When PSe2S3F (No. 1) is calculated with HISS, the calculated bandgap energy is 2.08 eV.
We ran DFT-HSE06 on IrAsTe (No. 29) and found that its calculated bandgap energy is 1.35 eV.